crystal  case  functional  zero-point correction to the activation barrier (from the adsorbed state) [eV]  zero-point correction to the transition-state energy (relative to the separated reactants) [eV]  zero-point correction to the adsorption energy before reaction [eV]  zero-point correction to the reaction energy (from the separated reactants to the separated products) [eV]
low-cristobalite SiO2(101) carrying 4.9 single (Q³) SiOH groups per 100 Å²  reaction O-TiBr3* + H2O → O-TiBr2(OH)* + HBr (co-reactant's ligand exchange; following O-H* + TiBr4 → O-TiBr3* + HBr; the grafted Ti is bonded to one O of the surface), computational cell spanning 1.63 nm^2  r2SCAN+rVV10  -0.16  -0.03  0.14  -0.06